Simulation summary

1. tantalum selenide TaSe4 (P4/mcc), (110)-oriented surface, terminated by Se over Se and Ta: r²SCAN work function 4.10 eV
2. tetragonal lanthanum dicarbide (I4/mmm), (001)-oriented surface, terminated by C over La: r²SCAN surface energy 0.91 J/m²
3. magnesium cadmium telluride MgCd3Te4 (I-42m), Co-on-Mg substitution (Co(Mg)): r2SCAN+rVV10 with HSE06 band edges emission width at 300 K (hole capture at charge -1) 0.23 eV
4. copper ruthenium fluoride CuRuF6 (P-1), (1-11)-oriented surface, terminated by a half-occupied layer of F over 2 F and CuRu, from the bulk band edges: HSE06 electron affinity 5.93 eV
5. Sc6Sb5Se (C2/m), (010)-oriented surface, terminated by Sc2Sb2 over Sc2SbSe: r²SCAN work function 4.20 eV
6. K2ThSeS2 (C2/m), Y on Th's site: r2SCAN+rVV10 with HSE06 band edges unpaired electrons (charge +1) 0.00, unpaired electrons (charge 0) 1, unpaired electrons (charge -1) 0.00
7. C7H6NNaO3S2 (P212121), (011)-oriented surface, terminated by H over O (out of NaCHO2N), CH, O, S (out of CS), a half-occupied layer of C2H4, C (out of CS), C2HO, NaCHON (out of NaCHO2N), C and C2H2S: r2SCAN+rVV10 filled surface states above valence top 0.41 eV, tensile surface stress averaged over directions 0.1 N/m
8. magnesium aluminum selenide MgAl2Se4 (R-3m), Sc-on-Mg substitution (Sc(Mg)), growth conditions most conducive to defect formation: r2SCAN+rVV10 with HSE06 band edges (remark: further charges may be stable) formation energy with Fermi level in mid gap -0.39 eV
9. GeVO4 (I41md), (310) surface, ending in 2 O over 2 O, GeV and 2 O and, on the other side, ending in 2 O over GeV: r2SCAN+U mean surface energy 1.07 J/m², filled surface states above valence top 1.01 eV, mean tensile surface stress averaged over directions 1.9 N/m
10. magnesium zinc selenide MgZn2Se3 (Cc), Zn-on-Se antisite (Zn(Se)), Wyckoff position 4a at (0.37, 0.24, 0.63), chemical potentials most favourable to the defect: r2SCAN with HSE06 band edges (remark: further charges may be stable) formation energy with Fermi level in mid gap 2.62 eV
11. Mg2MnRh5B2 (P4/mbm), (001) surface, ending in Mg2MnB2 over 5 Rh and, on the other side, ending in 5 Rh over Mg2MnB2: r²SCAN mean surface energy 2.38 J/m², mean tensile surface stress averaged over directions 1.6 N/m
12. scandium telluride Sc2Te (Pnma): r²SCAN nearest neighbours (Sc–Te) 2.86 Å
13. CaIn2O4 (calcium indate) (Fd-3m), Ni-on-In substitution (Ni(In)): r2SCAN with HSE06 band edges unpaired electrons (charge +1) 0.00, unpaired electrons (charge 0) 1, unpaired electrons (charge -1) 2
14. ordered zinc-blende SiGe, Cr(i) diffusion, +1 charge state, unpaired electrons: 5: HSE06 migration barrier (in all three dimensions) 0.65 eV
15. Zn0.25Mg0.75Al2O4 (Fd-3m), random alloy: r²SCAN formation energy -3.17 eV per atom
16. lanthanum yttrium oxide LaY7O12 (C2/c), (011)-oriented surface, terminated by 3 O over 6 O, from the bulk band edges: r²SCAN ionization potential 5.97 eV
17. Ca3Al2Si2 (Immm), (011) surface, ending in half a plane of Ca over Ca and Si: r²SCAN work function 2.88 eV
18. CuInSeS (Cc), (110) surface, ending in S over In, from the bulk band edges: r²SCAN ionization potential 5.30 eV
19. Sc5ZrNi4 (P4/mmm), (100) surface, ending in Ni (out of ZrNi4) over 5 Sc and, on the other side, ending in ZrNi3 (out of ZrNi4) over 5 Sc: r²SCAN mean surface energy 1.84 J/m², mean tensile surface stress averaged over directions 0.7 N/m
20. Ti2V2O7 (C2/m): r2SCAN+U formation energy -2.86 eV per atom
21. copper scandium sulfide CuScS2 (P3m1), Zr-on-Sc substitution (Zr(Sc)): r2SCAN with HSE06 band edges unpaired electrons (charge +1) 0.00, unpaired electrons (charge 0) 1, unpaired electrons (charge -1) 2
22. wurtzite ZnO (P63mc), Ag on Zn's site next to Si on Zn's site: r²SCAN lowest energy found relative to the nearest pair (charge +1, 4.56 Å apart) 0.40 eV
23. Mg3TeO6 (R-3), Cl on O's site, site 18f at 0.03 0.2 0.4: HSE06 transition level above valence band (+1/0) 4.15 eV, transition level below conduction band (+1/0) 0.95 eV, transition level above valence band (0/-1) 4.25 eV, transition level below conduction band (0/-1) 0.85 eV
24. U(BH4)4 (Cmcm), (100)-oriented surface, terminated by 2 H over H, B, H (out of 3 H) and 2 H: r2SCAN+rVV10 outer atoms move out from slab middle (H) 0.12 Å